1. ordered Mg$_{0.5}$Zn$_{0.5}$Te (No. 8), hole transport: HSE06 with spin–orbit coupling Seebeck coefficient S at T = 900 K and doping concentration 1e+18 cm⁻³ 648 μV K⁻¹, Seebeck coefficient S at T = 900 K and doping concentration 1e+19 cm⁻³ 450 μV K⁻¹, Seebeck coefficient S at T = 900 K and doping concentration 1e+20 cm⁻³ 258 μV K⁻¹, Seebeck coefficient S at T = 900 K and doping concentration 1e+21 cm⁻³ 94 μV K⁻¹